First-principles data

Ir2PtB2 (I4/mmm) was studied in r²SCAN, where its volume equals 12 Å³/atom.
Within r²SCAN+rVV10, Te (R-3m) is found to have a reflectance (450 nm) of 97 %, a reflectance (550 nm) of 97 %, a reflectance (633 nm) of 98 % and a reflectance (650 nm) of 98 %.
Dy5Au2Sb (I4/mcm) was studied in r²SCAN, where its unscreened plasma energy of free electrons equals 2.30 eV, its least unscreened plasma energy over polarisations equals 2.12 eV, its lowest plasmon equals 13.52 eV, its plasmonic quality −ε1/ε2 at 633 nm equals 0.26, its sunlight absorbed by an opaque piece equals 46 % and its daylight through a 10 nm film equals 38 %.
AuHf4S8 (F-43m) was studied in r²SCAN, where its reflectance (450 nm) equals 39 %, its reflectance (550 nm) equals 32 %, its reflectance (633 nm) equals 27 % and its reflectance (650 nm) equals 26 %.
Within r²SCAN+rVV10, PbV2O6 (C2/m) is found to have an electron mass within layers of 6.7 m_e, an electron density of states mass of 15 m_e, an effective density of conduction states at 300 K of 1.5e+21 per cm³, a distance to the next conduction band of 0.00 eV, a hole mass of 4.3 m_e and a hole mass within layers of 3.9 m_e.
C22H19CuN3O5S (P1) was studied in r²SCAN+rVV10, where its field gradient Vzz (Cu) equals -5.97 ×10²¹ V/m², its field gradient's asymmetry (Cu) equals 0.27, its quadrupole coupling size (Cu) equals 31.8 MHz, its highest NQR line (Cu) equals 16.1 MHz, its field gradient Vzz (S) equals 0.89 ×10²¹ V/m² and its field gradient's asymmetry (S) equals 0.56.
Within r²SCAN, CaYNi4Si4 (P4/mmm) is found to have a bulk modulus of 129 GPa.
Cr2Al (P-3m1) was studied in r²SCAN, where its wavelength (dip in reflectance) equals 420 nm and its reflectance (dip in reflectance) equals 48 %.